First-principles data

formula  system  theory  remark  mean height above the valence-band top of the Ti d level resonant with the conduction band [eV]  offset from the valence band maximum to the low-energy edge of the titanium d resonance in the conduction band [eV]  Ti d-level top in the CB (relative to VBM) [eV]  electron filling of the titanium d level resonant with the conduction band [%]  Ti site-projected character of the CB-resonant Ti d state [%]
crystalline Si3Ge (P-4m2) with 7.5×10²⁰ cm⁻³ of Ti impurities at 6.25% Ge-site occupancy  ordered alloy, periodic array of neutral dopants, at the undoped r2SCAN lattice, no spin-orbit coupling  DFT (r2SCAN)  not checked against measurements  1.24  0.58  2.50  0.0  54